Simulation summary

compound, symmetry, system, theory, remark, result, experiment
CV2, #164, -, PBEsol, -, N(E) within ~0.2 eV of E_F 0.533 states/eV per atom; mean Fermi speed 2.229 10⁵ m/s; orientationally averaged unscreened plasma frequency 2.476 eV; Drude plasma frequency for light polarized in the basal plane 2.436 eV; intraband plasma frequency ω_p (E ∥ c) 2.554 eV; direction-averaged ρλ 23.57 10⁻¹⁶ Ω m², -
B2 AlIr, -, -, r2SCAN, -, intrinsic resistivity at 300 K 3.3 μΩ-cm, -
antifluorite Rb2S, #225, -, r2SCAN, doubtful, orientationally averaged effective hole mass (harmonic average) 2.825 m_0, -
ZnBeS2, #115, -, PBE, -, mixing energy relative to ZnS and BeS in the F-43m structure 35.45 meV atom⁻¹, -
InTi2C, #194, "+2% (0001) biaxial strain, out-of-plane dimension fixed", PBEsol, -, N(E) within ~0.2 eV of E_F 0.312 states/eV per atom; mean in-plane normal stress in the tension-positive convention 6.875 GPa, -
GaInPAs, #160, -, PET-OMAD-S (machine-learned potential), -, average volume per atom 24.1 Å^3/atom, -
GeSSe, #156, -0.5% strain applied along the [0001] axis, PBEsol+D3, -, average volume per atom 20.0 Å^3/atom, -
rock-salt LaSb, -, -, SevenNet-l3i5 (machine-learned potential), -, formation energy -1.29 eV per atom, "formation enthalpy -70.8 kcal/mol, or -1.54 eV/atom (NaCl type)"
AgNaBr2, #123, -, PBE, -, m_e* 0.23 m_0, -
ZnSiN2, #156, at 3 GPa, GW (G₀W₀@PBE), -, computed band gap 2.08 eV, -
zinc-blende BP, -, -, HSE06@PBE, -, computed band gap 1.96 eV, band gap 2.0 eV (zinc blende)
CdZn2Se3, I-4m2, -, PBEsol, -, bulk elastic modulus 60 GPa, -
zinc-blende BN, -, at 20 GPa, PBEsol, -, bulk elastic modulus 458 GPa, "BN (cubic, F-43m) at ambient pressure: bulk modulus 369 GPa"
Ti2AlCu, P4mm, -, PET-OMat-S (machine-learned potential), without LO-TO splitting, top zone-centre optical mode 286 cm-1, -
NbVCP, #160, -, PBEsol, -, formation energy -0.66 eV per atom, -
AgRu3, #123, -, PBEsol, without LO-TO splitting, top zone-centre optical mode 207 cm-1, -
NbTi2CN2, #107, -, PBEsol, -, lowest optical-branch frequency at the BZ center (negative for an imaginary mode) 187.0 cm-1, -
HgAg2I4, #111, -, PBEsol, without LO-TO splitting, top zone-centre optical mode 125 cm-1, -
AgLi, #129, "superlattice, 4/4 stacking", PBEsol, -, calculated density 5.519 g/cm^3; average nearest-neighbor distance 2.761 Å; unit-cell edge length a 3.315 Å; c-axis length 12.57 Å; mean Li–neighbor distance (12 nearest neighbors) 2.994 Å; mean Ag–neighbor distance (12 nearest neighbors) 2.900 Å, "AgLi (CsCl type, Pm-3m): density 5.99 g/cm³"
Al4P3N, #215, -, LDA, -, mixing energy relative to AlP and AlN in the F-43m structure 181.6 meV atom⁻¹, -
B2NP, #156, -, PBEsol, -, unit-cell edge length a 2.876 Å; c-axis length 4.853 Å; calculated density 3.181 g/cm^3; average nearest-neighbor distance 1.689 Å; shortest bond length from B to its first coordination sphere 1.591 Å; d_max from B to its first coordination shell 1.730 Å, -
RuIrGeSi, P4mm, -, PBEsol, without LO-TO splitting, top zone-centre optical mode 395 cm-1, -
Na2Te, #225, -, PBEsol, -, Voigt–Reuss–Hill shear modulus 11.32 GPa; VRH-averaged elastic modulus E 28.59 GPa; elastic tensor component C11 34.20 GPa; elastic tensor component C12 13.09 GPa; elastic tensor component C44 11.86 GPa, -
wurtzite GaN, P63mc, +0.75% biaxial strain in the (0001) plane, GFN1-xTB (tight binding), -, strain energy 0.976 meV atom⁻¹; mean in-plane normal stress in the tension-positive convention 1.583 GPa, -